Computed values

transition-state theory on optB88-vdW//r²SCAN+rVV10 (no better than guessing on published processes) gives the initial uptake of Si2H6 with no inhibitor on bare Si(100), with buckled dimers (p(2×2)) versus dried amorphous SiO2, with strained, exposed Si and 1.4 free OH per nm² (at 10 Pa precursor) (remark: r2SCAN+rVV10 missed its lab check on sticking probabilities; first steps on ideal surfaces, not a film's selectivity; one patch of a glass that a learned potential made; the limits are for a further step that takes 1 s or no time; the slab has a lower form; this approach missed its lab check on selectivity; uptake on dried SiO2 may be too low) a log10[r_uptake(bare Si)/r_uptake(dried SiO2)] at 500 °C (lower bound) of 0.6, a log10[r_uptake(bare Si)/r_uptake(dried SiO2)] at 600 °C (lower bound) of 0.6, an upper bound on the difference in log10 uptake rate at 500 °C (bare Si minus dried SiO2) of 4.8 and an upper bound on the difference in log10 uptake rate at 600 °C (bare Si minus dried SiO2) of 5.7.